{"compound": "Nb2CSe2", "space_group": "P-3m1, #164", "system": "neutral Nb_i, simulation box of 35 atoms", "method": "r2SCAN+rVV10", "electronic density of states near the Fermi level (within about 0.4 eV) [states/eV per atom]": 0.420}
{"compound": "Fe7Ni", "space_group": "I4/mmm, #139", "method": "r2SCAN+rVV10", "electronic density of states near the Fermi level (within about 0.4 eV) [states/eV per atom]": 0.520, "spin polarization around the Fermi energy [%]": -50.43, "max. atomic spin moment m_s [μ_B]": 2.897}
{"compound": "Ti3NbC2N2", "space_group": "R3m", "system": "S substituting for C (next to 6 Ti), 1 in 8", "method": "r2SCAN+D3(BJ)-ATM+SOC", "electronic density of states near the Fermi level (within about 0.4 eV) [states/eV per atom]": 0.356}
{"compound": "LuScMn2Ru2Si4", "space_group": "C222, #21", "method": "MS1", "electronic density of states near the Fermi level (within about 0.4 eV) [states/eV per atom]": 0.330, "spin polarization around the Fermi energy [%]": 15.27, "max. atomic spin moment m_s [μ_B]": 2.874}
{"compound": "rock salt TiC", "space_group": "Fm-3m, #225", "method": "DFT-HSE06", "electronic density of states near the Fermi level (within about 0.4 eV) [states/eV per atom]": 0.102}
{"compound": "NpOSe", "space_group": "P4/nmm, #129", "system": "neutral V_Np, simulation box of 24 atoms", "method": "DFT-r2SCAN", "remark": "doubtful", "electronic density of states near the Fermi level (within about 0.4 eV) [states/eV per atom]": 0.740, "spin polarization around the Fermi energy [%]": 64.06}
{"compound": "Y3AlO", "space_group": "Pm-3m", "system": "neutral O vacancy, 40-atom cell", "method": "DFT (LDA)", "electronic density of states near the Fermi level (within about 0.4 eV) [states/eV per atom]": 0.601}
{"compound": "MgPt5Pd2", "space_group": "C2/m, #12", "system": "Ni_Pd, 1 in every 8 substituted", "method": "DFT-HSE06", "electronic density of states near the Fermi level (within about 0.4 eV) [states/eV per atom]": 0.697}
{"compound": "Mg6ZnGa", "space_group": "C2/m, #12", "system": "neutral Mg_Zn, simulation box of 32 atoms", "method": "vdW-DF-cx", "electronic density of states near the Fermi level (within about 0.4 eV) [states/eV per atom]": 0.392}
{"compound": "Ti4O5", "space_group": "I4/m, #87", "system": "Sb_Ti, 1 in every 16 substituted", "method": "DFT-HSE06", "electronic density of states near the Fermi level (within about 0.4 eV) [states/eV per atom]": 0.148}
{"compound": "Zr2C", "space_group": "P-3m1, #164", "system": "neutral V_Zr, simulation box of 27 atoms", "method": "DFT-HSE06", "electronic density of states near the Fermi level (within about 0.4 eV) [states/eV per atom]": 0.530}
{"compound": "Ca6NiRhCu2", "space_group": "Pm", "method": "MS-PBEl", "electronic density of states near the Fermi level (within about 0.4 eV) [states/eV per atom]": 0.477}
{"compound": "Mg4PdAg2", "space_group": "R-3m", "system": "neutral Mg-on-Pd antisite, 28-atom cell", "method": "DFT-r2SCAN", "electronic density of states near the Fermi level (within about 0.4 eV) [states/eV per atom]": 0.305}
{"compound": "MgHfZnCd", "space_group": "Pmmm, #47", "method": "BLYP", "electronic density of states near the Fermi level (within about 0.4 eV) [states/eV per atom]": 0.440}
{"compound": "HfGe", "space_group": "Fm-3m", "system": "neutral O interstitial, 32-atom cell", "method": "DFT-PBEsol", "electronic density of states near the Fermi level (within about 0.4 eV) [states/eV per atom]": 0.276}
{"compound": "Y8C3NSe4", "space_group": "R-3m, #166", "system": "P_Se (site 1 of 2), 1 in every 8 substituted", "method": "DFT-r2SCAN", "electronic density of states near the Fermi level (within about 0.4 eV) [states/eV per atom]": 0.105}
{"compound": "Sr3Ir2Ga4", "space_group": "C2/m", "system": "La substituting for Sr (15-fold site), 1 in 12", "method": "DFT-HSE06", "electronic density of states near the Fermi level (within about 0.4 eV) [states/eV per atom]": 0.482}
{"compound": "AgAuSn", "space_group": "F-43m, #216", "system": "neutral Sn_i, simulation box of 24 atoms", "method": "mBEEF", "electronic density of states near the Fermi level (within about 0.4 eV) [states/eV per atom]": 0.334}
{"compound": "Sn3Si4C3", "space_group": "Cm, #8", "method": "OFR2", "electronic density of states near the Fermi level (within about 0.4 eV) [states/eV per atom]": 0.188}
{"compound": "Ca2Pd3Sn2", "space_group": "R3m, #160", "system": "Na_Ca (11-fold site), dopant: Na, 12.5%", "method": "DFT-PBEsol", "electronic density of states near the Fermi level (within about 0.4 eV) [states/eV per atom]": 0.501}
{"compound": "Co4Cu3PtNi6", "space_group": "P1, #1", "method": "DFT-r2SCAN", "electronic density of states near the Fermi level (within about 0.4 eV) [states/eV per atom]": 0.879, "spin polarization around the Fermi energy [%]": -67.09, "max. atomic spin moment m_s [μ_B]": 2.052, "ΔH_mix relative to Co2Pt2Ni3 (C2/m) and Co2Cu2Ni3 (C2/m) [meV atom⁻¹]": 0.214}
{"compound": "Fe2CoGaC", "space_group": "P2/m, #10", "system": "S_C, 1 in every 6 substituted", "method": "r2SCAN+rVV10", "electronic density of states near the Fermi level (within about 0.4 eV) [states/eV per atom]": 0.543, "spin polarization around the Fermi energy [%]": -40.38, "net spin magnetization integrated over the cell [μ_B]": 31.98, "max. atomic spin moment m_s [μ_B]": 2.285}
{"compound": "Pt2Ge", "space_group": "P31m", "system": "Cu substituting for Ge (site 1 of 2), 1 in 9", "method": "DFT (LDA)", "electronic density of states near the Fermi level (within about 0.4 eV) [states/eV per atom]": 0.428}
{"compound": "Ti3Mn8Ga", "space_group": "P3m1, #156", "system": "Hf_Ti (next to 12 Mn and 4 Ti), 1 in every 9 substituted", "method": "MS-B86bl", "electronic density of states near the Fermi level (within about 0.4 eV) [states/eV per atom]": 1.068}